Simulation summary

With TASK, we obtain for CaGaGeH (P3m1) (on the lattice of CaAlGeH) a calculated minimum direct band gap of 1.713 eV.
With HSE, we obtain for Bi1 Cd1 P1 Si1 (#24) a calculated minimum direct band gap of 0.353 eV.
With r²SCAN, we obtain for Cd2HgZnTe4 (P3m1) (+2.25% shear strain between [0001] and [11-20]) a calculated minimum direct band gap of 0.576 eV.
With HSE, we obtain for Hf1 O8 Ti1 Zr2 (#6) (+3% equibiaxial strain in (001), other strain components zero) a calculated minimum direct band gap of 4.995 eV.